Computed values

According to r2SCAN, the recoil ejection of Br from the surface of HBr-modified Si(100) (1.7 HBr nm⁻² added to the bare p(2×2) buckled-dimer surface) (1.18 nm² slab at 0 K, outermost Br launched along the outward normal, 1 bond to substrate Si) (remark: this method missed its lab check on differences between elements' cohesive energies) has an energy required to fully detach neutral Br without re-optimisation of any atomic positions of 3.64 eV.